We ran RPBE on the Cu-doped Σ9 (114)[1-10] symmetric tilt grain boundary in fcc Rh (0.82 solute atoms per nm²) (remark: the same calculation in r2SCAN missed its lab check) and found that its segregation energy from its most stable site in bulk Rh (negative if bound) (most stable site) is -0.22 eV.
When N diffusion along the coincidence interface of Rh(111) with TiN(001) (matched at 16:11 surface cells, rotated by 4.3°, TiN strained by 2.4% and -0.8%) is calculated with RPBE (remark: the same calculation in r2SCAN missed its lab check; an idealized interface), the segregation energy from its most stable site in bulk Rh (negative if bound) is -1.16 eV.
When N diffusion along the coincidence interface between Rh (111) and the O-terminated (0001) face of α-quartz SiO2 (matched at 13:4 surface cells, rotated by 13.9°, SiO2 strained by -1.5% and -1.5%) is calculated with DFT-r2SCAN (remark: this method missed its lab check; an idealized interface; some host atoms leave their sites in the lowest form), the segregation energy from its most stable site in bulk Rh (negative if bound) is -1.10 eV.
When Si diffusion along the coincidence interface of Rh(111) with bcc Ta(110) (matched at 6:5 surface cells, rotated by 19.5°, Ta strained by -0.4% and -2.4%) is calculated with DFT-r2SCAN (remark: this method missed its lab check; an idealized interface; metastable, as the host can rebuild around the defect), the segregation energy from its most stable site in bulk Rh (negative if bound) is -0.07 eV.
We ran DFT-PBEsol on Cl diffusion along the coincidence interface of Rh(111) with β-Si3N4(0001) (matched at 25:3 surface cells, rotated by 30°, Si3N4 strained by 2% and 2%) (remark: the same calculation in r2SCAN missed its lab check; an idealized interface) and found that its segregation energy from its most stable site in bulk Rh (negative if bound) is -2.22 eV.
When Si diffusion along the coincidence interface of Rh(111) with Si-terminated 3C-SiC(111) (matched at 4:3 surface cells, rotated by 30°, SiC strained by 0.7% and 0.7%) is calculated with DFT-r2SCAN (remark: this method missed its lab check; an idealized interface), the segregation energy from its most stable site in bulk Rh (negative if bound) is -0.12 eV.
We ran DFT-r2SCAN on F diffusion along the coincidence interface of Rh(111) with Al-terminated α-Al2O3(0001) (matched at 3:1 surface cells, rotated by 30°, Al2O3 strained by -2.2% and -2.2%) (remark: this method missed its lab check; an idealized interface; some host atoms leave their sites in the lowest form; the cell's two interfaces act on each other across the thin layer) and found that its segregation energy from its most stable site in bulk Rh (negative if bound) is -2.66 eV.